rev-vdW-DF2 gives the reaction CH2NH2* → CH2NH* + H* on Si-terminated Mo5Si3(110) (remark: this method missed its lab check) a forward barrier Ea,fwd, referenced to the adsorbed reactant of 1.00 eV. rev-vdW-DF2 gives the reaction CH3OH* → CH2OH* + H* on Mo(110) precovered with 10.7 O per nm² (1.12 nm² cell) (remark: this method missed its lab check on clean surfaces' barriers; the layer has a lower arrangement that the search missed) a forward barrier Ea,fwd, referenced to the adsorbed reactant of 1.16 eV and a transition-state energy relative to that on the clean surface, both referenced to the gas phase of 0.28 eV. RPBE//rev-vdW-DF2 gives the HCN* → CH* + N* step on the (101) face of Al/Cu-terminated θ-CuAl2 (remark: the surface itself rearranges) a forward barrier Ea,fwd, referenced to the adsorbed reactant of 1.00 eV and an energy of the activated complex relative to the reactant in the gas phase of 0.37 eV. r2SCAN+rVV10//rev-vdW-DF2 predicts that the reaction Hf(NH2)Cp2Cl2* → HfCp2(NH)Cl2* + H* on Hf/N-terminated HfN(100) (remark: the same calculation in rev-vdW-DF2 missed its lab check; an adsorbate's ring lies on the surface, and has nearly left its metal) has a forward barrier Ea,fwd, referenced to the adsorbed reactant of 0.90 eV. optB88-vdW//rev-vdW-DF2 predicts that the reaction Ru(cymene)(chd)* → Ru(cyclo[C(CH(CH3)2)CHCHC(CH2)CHCH])(chd)* + H* on Ru(0001) precovered with 7.5 O per nm² (1.59 nm² cell, chd: 1,3-cyclohexadiene, cymene: p-cymene) (remark: the same calculation in rev-vdW-DF2 missed its lab check on clean surfaces' barriers; includes a transfer of charge that depends on the cell, and is probably overstated) has a forward barrier Ea,fwd, referenced to the adsorbed reactant of 0.79 eV. optB88-vdW//rev-vdW-DF2 gives the reaction RhCl(CO)2* → RhCl(CO)* + CO* on Rh(211) precovered with 5.6 Al per nm² (1.07 nm² cell) (remark: the same calculation in rev-vdW-DF2 missed its lab check on clean surfaces' barriers; a ligand is bound by another atom than usual; an adsorbed state may be short-lived; it may split as it lands) a forward barrier Ea,fwd, referenced to the adsorbed reactant of 0.05 eV. optB88-vdW//rev-vdW-DF2 gives Zr(CH3)Cl3* → ZrCl3* + CH3* on D0₂₃ ZrAl3(110) (Al-terminated) (remark: the same calculation in rev-vdW-DF2 missed its lab check; the saddle has no imaginary mode on a rigid slab) a forward barrier Ea,fwd, referenced to the adsorbed reactant of 0.69 eV. r2SCAN+rVV10//rev-vdW-DF2 gives the surface reaction HCOOH_ads → CHOH_ads + O_ads on single-crystal Pt(111) (remark: the same calculation in rev-vdW-DF2 missed its lab check) a forward barrier Ea,fwd, referenced to the adsorbed reactant of 1.43 eV and an energy of the activated complex relative to the reactant in the gas phase of 0.61 eV. r2SCAN+rVV10//rev-vdW-DF2 gives the reaction AlI* → Al* + I* on Al/Co-terminated CoAl(110) precovered with 5.5 P per nm² (0.91 nm² cell) (remark: the same calculation in rev-vdW-DF2 missed its lab check on clean surfaces' barriers; the energy of spin polarization is rev-vdW-DF2's; the program warned about an electronic state; the slab's lower magnetic state isn't used) a forward barrier Ea,fwd, referenced to the adsorbed reactant of 1.20 eV. rev-vdW-DF2 predicts that the reaction IrCp(CO)2* → IrCp(CO)* + CO* on Ir(111) precovered with 5.0 O per nm² (1.61 nm² cell) (remark: this method missed its lab check on clean surfaces' barriers; an adsorbate's ring lies on the surface, and has nearly left its metal) has a forward barrier Ea,fwd, referenced to the adsorbed reactant of 0.54 eV. RPBE//rev-vdW-DF2 gives the reaction CoCp(CO)2* → CoCp(CO)* + CO* on Co/Si-terminated CoSi(100) precovered with 5.1 CH3 per nm² (1.56 nm² cell) (remark: the reactant is unbound in this method, so this means little) a forward barrier Ea,fwd, referenced to the adsorbed reactant of 1.18 eV. rev-vdW-DF2 predicts that the reaction SiH3Cl* → SiH2Cl* + H* on Si-terminated IrSi(011) (axes b < a < c) precovered with 4.4 PF3 per nm² (periodic surface cell of 1.57 square nanometres) (remark: this method missed its lab check on clean surfaces' barriers) has a forward barrier Ea,fwd, referenced to the adsorbed reactant of 0.19 eV, a reverse activation barrier from the separately adsorbed products of 0.91 eV and a transition-state energy relative to that on the clean surface, both referenced to the gas phase of 0.32 eV. rev-vdW-DF2 predicts that bond scission in CO2* yielding CO* + O* on Si-terminated HfSi(210) (axes chosen so that b < c < a) (remark: this method missed its lab check) has a forward barrier Ea,fwd, referenced to the adsorbed reactant of 0.94 eV and an energy of the activated complex relative to the reactant in the gas phase of -0.44 eV. rev-vdW-DF2 predicts that the surface reaction Co(CH2CHCH2)(CO)3_ads → Co(CH2CHCH)(CO)3_ads + H_ads on single-crystal Co(0001) (remark: this method missed its lab check; a ligand is bound by another atom than usual; it probably has a faster way to split) has a forward barrier Ea,fwd, referenced to the adsorbed reactant of 0.49 eV. r2SCAN+rVV10//rev-vdW-DF2 predicts that the reaction AlCl3* → AlCl2* + Cl* on Al-terminated RuAl(100) precovered with 1.9 dmbd per nm² (1.61 nm² cell, dmbd: 2,3-dimethylbutadiene) (remark: the same calculation in rev-vdW-DF2 missed its lab check on clean surfaces' barriers; the saddle has no imaginary mode on a rigid slab; the layer rearranges into a higher form than its reference, and a lower one may exist) has a forward barrier Ea,fwd, referenced to the adsorbed reactant of 1.16 eV and an energy of the activated complex relative to the reactant in the gas phase of -1.47 eV. optB88-vdW//rev-vdW-DF2 gives the reaction TaH(NH3)Cp2* → TaH(NH2)Cp2* + H* on N-terminated ε-TaN(10-11) (remark: the same calculation in rev-vdW-DF2 missed its lab check; an adsorbate's ring lies on the surface, and has nearly left its metal) a forward barrier Ea,fwd, referenced to the adsorbed reactant of 0.64 eV. optB88-vdW//rev-vdW-DF2 predicts that the elementary step cyclo[CH2CH2CH2CH2CH2CH2]* → cyclo[CH2CH2CH2CH2CH2CH]* + H* on the Si/Ti-terminated Ti5Si3(0001) surface (remark: the same calculation in rev-vdW-DF2 missed its lab check; the program warned about an electronic state) has a forward barrier Ea,fwd, referenced to the adsorbed reactant of 0.58 eV and an energy of the activated complex relative to the reactant in the gas phase of -0.20 eV. rev-vdW-DF2 gives the reaction Mo((CH3)3CN)2(NH)* → Mo((CH3)3CNH)((CH3)3CN)N* on Mo/N-terminated β-Mo2N(001) (remark: this method missed its lab check) a forward barrier Ea,fwd, referenced to the adsorbed reactant of 1.65 eV. optB88-vdW//rev-vdW-DF2 predicts that the surface reaction Al(Me-amd)I2* ⟶ AlI2* + Me-amd* on an Al-terminated NiAl(100) slab (Me-amd: N,N'-dimethylacetamidinate) (remark: the same calculation in rev-vdW-DF2 missed its lab check; a bond is so stretched that an adsorbate may be little more than its pieces; the surface itself rearranges; only an estimate, as no saddle converged; further bonds break past the saddle) has a forward barrier Ea,fwd, referenced to the adsorbed reactant of 1.02 eV. optB88-vdW//rev-vdW-DF2 gives the surface reaction SiH2Cl2* → SiHCl2* + H* on silicon-terminated TaSi2(10-12) precovered with 3.9 N(CH3)2/nm² (periodic surface cell of 1.53 square nanometres) (remark: the same calculation in rev-vdW-DF2 missed its lab check on clean surfaces' barriers; an adsorbed state may be short-lived; it may split as it lands; the layer rearranges into a higher form than its reference, and a lower one may exist; getting through the layer probably has a higher barrier) a forward barrier Ea,fwd, referenced to the adsorbed reactant of 0.40 eV. rev-vdW-DF2 predicts that the reaction SiH3Cl* → SiH2Cl* + H* on Si-terminated CoSi2(111) precovered with 3.4 acac per nm² (1.49 nm² cell, acac: acetylacetonate) (remark: this method missed its lab check on clean surfaces' barriers; the layer has a lower arrangement that the search missed; a lower path, on which other bonds change too, may exist; a lower path may have been missed; DFT didn't follow the whole path) has a forward barrier Ea,fwd, referenced to the adsorbed reactant of 1.20 eV and an energy of the activated complex relative to the reactant in the gas phase of 0.97 eV. rev-vdW-DF2 predicts that bond cleavage in SiH3CH3* yielding SiH2CH3* and H* on the Ni/Si-terminated (111) facet of NiSi decorated with Si adatoms at 2.6 nm⁻² (periodic surface cell of 1.16 square nanometres) (remark: this method missed its lab check on clean surfaces' barriers) has a forward barrier Ea,fwd, referenced to the adsorbed reactant of 0.30 eV, a reverse activation barrier from the separately adsorbed products of 1.05 eV, an energy of the activated complex relative to the reactant in the gas phase of -0.02 eV and a transition-state energy relative to that on the clean surface, both referenced to the gas phase of 0.18 eV. rev-vdW-DF2 predicts that the reaction SiH3Cl* → SiH2Cl* + H* on Si-terminated NiSi2(111) precovered with 5.2 CH2CHCH2 per nm² (1.15 nm² cell) (remark: this method missed its lab check on clean surfaces' barriers; the surface itself rearranges; the layer has a lower arrangement that the search missed; the layer rearranges into a higher form than its reference, and a lower one may exist; the search may have missed a lower arrangement of the layer) has a forward barrier Ea,fwd, referenced to the adsorbed reactant of 1.40 eV and a reverse activation barrier from the separately adsorbed products of 2.08 eV. rev-vdW-DF2 gives the reaction SiH3CH3* → CH3* + SiH3* on Si-terminated tetragonal MoSi2(112) precovered with 5.6 I per nm² (1.24 nm² cell) (remark: this method missed its lab check on clean surfaces' barriers; the surface itself rearranges; the barrier may be far too high, as the path may not begin at the reactant's lowest pose; the layer rearranges into a higher form than its reference, and a lower one may exist; the search may have missed a lower arrangement of the layer) a forward barrier Ea,fwd, referenced to the adsorbed reactant of 2.21 eV and a reverse activation barrier from the separately adsorbed products of 1.89 eV. RPBE//rev-vdW-DF2 gives the reaction cyclo[C(CH3)(SiI)CHCHCHCH]* → (MeCp)* + SiI* on Sc/Si-terminated ScSi(010) (axes c < a < b) (remark: the path may rise further; the barrier may be far too high, as the path may not begin at the reactant's lowest pose; only an estimate, as no saddle converged; further bonds break past the saddle) a forward barrier Ea,fwd, referenced to the adsorbed reactant of 0.83 eV. RPBE//rev-vdW-DF2 gives the reaction H2* → 2 H* on Si-terminated C54-TiSi2(111) precovered with 10.3 Cl per nm² (periodic surface cell of 1.36 square nanometres) (remark: the surface itself rearranges; the layer rearranges into a lower form than its reference; an adsorbed state may be short-lived; the layer has a lower arrangement that the search missed; the barrier may be far too high, as the path may not begin at the reactant's lowest pose; counts from the reactant's rearranged layer; the top may be too high, as its layer is in a higher form than the reactant's; may include a further rebuilding of the surface) a forward barrier Ea,fwd, referenced to the adsorbed reactant of 0.64 eV. optB88-vdW//rev-vdW-DF2 predicts that CH2OH(ads) → CHOH(ads) + H(ads) on Al-terminated Ni2Al3(10-11) (remark: the same calculation in rev-vdW-DF2 missed its lab check) has a forward barrier Ea,fwd, referenced to the adsorbed reactant of 1.63 eV. rev-vdW-DF2 predicts that the reaction NiCp(NO)* → Ni(Cp)* + NO* on Ni-terminated δ-Ni2Si(100) (axes b < a < c) (remark: this method missed its lab check; an adsorbate's ring lies on the surface, and has nearly left its metal) has a forward barrier Ea,fwd, referenced to the adsorbed reactant of 0.61 eV. rev-vdW-DF2 predicts that the reaction TiCpCl3* → TiCpCl2* + Cl* on Al-terminated γ-TiAl(110) precovered with 7.3 CH3 per nm² (periodic surface cell of 1.37 square nanometres) (remark: this method missed its lab check on clean surfaces' barriers; the surface itself rearranges; the layer rearranges into a lower form than its reference; counts from the reactant's rearranged layer) has a forward barrier Ea,fwd, referenced to the adsorbed reactant of 1.15 eV. rev-vdW-DF2 predicts that the reaction Pt(CH3)3(Cp)* → Pt(CH2)(CH3)2(Cp)* + H* on Si-terminated PtSi(011) (axes b < a < c) precovered with 5.7 I per nm² (periodic surface cell of 1.58 square nanometres) (remark: this method missed its lab check on clean surfaces' barriers; the surface itself rearranges) has a forward barrier Ea,fwd, referenced to the adsorbed reactant of 2.35 eV.